{"formula": "non-crystalline nickel-aluminum-titanium-boron (55 at.% Ni, 24 at.% Al, 14 at.% Ti and 7 at.% B)", "xc": "DFT-r2SCAN", "remark": "a learned potential made the glass", "density [g/cm3]": 6.493, "average coordination number": 12.0, "average nearest-neighbor bond length [angstrom]": 2.548, "ΔE_form [eV per atom]": -0.396}
{"formula": "Si29.6Mg7O57.7N5.7 glass", "xc": "r2SCAN with HSE06's shift", "remark": "a learned potential made the glass", "computed optical band gap (Tauc) [eV]": 6.24, "refractive index at 633 nm": 1.572}
{"formula": "germanium-selenium glass (42 at.% Ge and 58 at.% Se)", "xc": "r2SCAN with HSE06's shift", "remark": "a learned potential made the glass", "refractive index at 1550 nm": 2.887}
{"formula": "amorphous La90Ti10 oxide", "xc": "DFT-r2SCAN", "remark": "a learned potential made the glass", "static dielectric constant": 25.4}
{"formula": "Al28.4Si12.8O40N18.8 glass", "xc": "r2SCAN with HSE06's shift", "remark": "a learned potential made the glass", "computed optical band gap (Tauc) [eV]": 4.86, "refractive index at 633 nm": 1.794}
{"formula": "In27.4Hf7W2.6O63 glass", "xc": "r2SCAN with HSE06's shift", "remark": "a learned potential made the glass", "computed optical band gap (Tauc) [eV]": 3.13, "refractive index at 633 nm": 2.107}
{"formula": "Hf17.5Y7.3Al6.2La5.5O63.5 glass", "xc": "r2SCAN with HSE06's shift", "remark": "a learned potential made the glass", "computed optical band gap (Tauc) [eV]": 5.54, "refractive index at 633 nm": 2.013}
{"formula": "germanium-antimony-selenium glass (27 at.% Ge, 34 at.% Sb and 39 at.% Se)", "xc": "r2SCAN with HSE06's shift", "remark": "a learned potential made the glass; this method failed a lab check: Tauc gap, between like materials", "computed optical band gap (Tauc) [eV]": 0.517}
{"formula": "In25.9Ga9.4Sn3.9O60.8 glass", "xc": "r2SCAN+rVV10", "remark": "a learned potential made the glass", "density [g/cm3]": 6.600, "elastic modulus (E) [GPa]": 120, "average coordination number of the cations": 5.46, "average nearest-neighbor bond length [angstrom]": 2.098, "ΔE_form [eV per atom]": -1.84}
{"formula": "non-crystalline molybdenum-yttrium-titanium (60 at.% Mo, 24 at.% Y and 16 at.% Ti)", "xc": "DFT-r2SCAN", "remark": "a learned potential made the glass", "density [g/cm3]": 7.289, "average coordination number": 12.5, "average nearest-neighbor bond length [angstrom]": 3.043, "ΔE_form [eV per atom]": 0.271}
{"formula": "Y15.9Zr10.4Ta8.3O65.4 glass", "xc": "r2SCAN+rVV10", "remark": "a learned potential made the glass", "density [g/cm3]": 6.058, "elastic modulus (E) [GPa]": 116, "average coordination number of the cations": 6.41, "average nearest-neighbor bond length [angstrom]": 2.183, "ΔE_form [eV per atom]": -3.60}
{"formula": "amorphous Al63Si37 oxynitride with 32% N", "xc": "DFT-r2SCAN", "remark": "a learned potential made the glass", "static dielectric constant": 8.10}
{"formula": "germanium-selenium-sulfur glass (47 at.% Ge, 21 at.% Se and 32 at.% S)", "xc": "r2SCAN+rVV10", "remark": "a learned potential made the glass", "density [g/cm3]": 3.990, "elastic modulus (E) [GPa]": 28.2, "average coordination number": 2.92, "average nearest-neighbor bond length [angstrom]": 2.394, "ΔE_form [eV per atom]": -0.168}
{"formula": "Si24.5Mg13.2O62.3 glass", "xc": "r2SCAN+rVV10", "remark": "a learned potential made the glass", "density [g/cm3]": 2.579, "elastic modulus (E) [GPa]": 82.0, "average coordination number of the cations": 4.22, "average nearest-neighbor bond length [angstrom]": 1.775, "ΔE_form [eV per atom]": -2.96}
{"formula": "Hf17.2Ta8.9Al6.9O67 glass", "xc": "DFT-r2SCAN", "remark": "a learned potential made the glass", "static dielectric constant": 17.2}
{"formula": "non-crystalline cobalt-zirconium-boron (76 at.% Co, 11 at.% Zr and 13 at.% B)", "xc": "DFT-r2SCAN", "remark": "a learned potential made the glass", "density [g/cm3]": 8.236, "average coordination number": 12.2, "average nearest-neighbor bond length [angstrom]": 2.517, "ΔE_form [eV per atom]": -0.0278}